Calculated properties

Within r2SCAN meta-GGA, Rh substituting for Ru in WMoRu3Co3 (space group P-6m2) (1 in 9) is found to have a mean density of states in a window of roughly ±0.4 eV centred on E<sub>F</sub> of 0.787 states/eV per atom.

Sc<sub>2</sub>MoCr (space group P4mm, No. 99) was studied in r2SCAN meta-GGA, where its a-axis length equals 3.120 Å and its c-axis length equals 7.563 Å.

The (100) facet of Mg<sub>2</sub>Rh<sub>2</sub>Al (space group P4/mbm, No. 127) (d<sub>slab</sub> = 12.6 Å) was studied in HSE06 hybrid DFT, where its theoretical band gap E<sub>g</sub> equals 0.00 eV.

In substituting for Pb (site 2 of 3) in Pb6CdTe7 (space group I4/mmm) (1 in 12) was studied in PET-OMat-S (machine-learned potential), where its substitution energy E<sub>sub</sub> equals 0.29 eV.

CoPtSe<sub>4</sub> (space group P2/m, No. 10) was studied in r2SCAN meta-GGA, where its mean density of states in a window of roughly ±0.2 eV centred on E<sub>F</sub> equals 0.284 states/eV per atom.

The point defect Ru<sub>Si</sub> in davemaoite (monocalcium silicate) (space group Pm-3m, No. 221) (1/7 substitution) was studied in PET-OMat-S (machine-learned potential), where its substitution energy E<sub>sub</sub> equals 5.97 eV.

The (110) surface of WIrCo2 (space group Cmcm) (9.1 Å film) was studied in mBEEF (remark: doubtful: it includes the strain energy of another functional's geometry), where its specific surface energy equals 2.50 J m-2.

CoRuNi2Si2 (space group Pmn21) was studied in HSE06 hybrid DFT, where its mean density of states in a window of roughly ±0.4 eV centred on E<sub>F</sub> equals 0.259 states/eV per atom, its spin polarization near E<sub>F</sub> equals -20.14 %, its largest on-site spin moment equals 1.774 μ_B and its formation energy referenced to the Pnma phases of CoNiSi and RuNiSi equals -158.6 meV per atom.

MgHgZn2SeS3 (space group Cm) was studied in r2SCANh+SOC, where its volume per atom equals 22.5 Å³/atom.

The (111) facet of Rb<sub>2</sub>ReCl<sub>6</sub> (space group Fm-3m, No. 225) (d<sub>slab</sub> = 11.5 Å) was studied in HSEsol (remark: not the ground state), where its ionization potential (IP) equals 6.52 eV.

The (100) surface of CaRuSn (space group P4/nmm) (13.5 Å film) was studied in HSE06 hybrid DFT (remark: doubtful: it includes the strain energy of another functional's geometry), where its specific surface energy equals 1.26 J m-2.

The (110) facet of SrYAgSSe<sub>2</sub> (space group Cmcm, No. 63) (d<sub>slab</sub> = 3.9 Å) was studied in r2SCAN meta-GGA, where its specific surface energy equals 0.72 J m-2.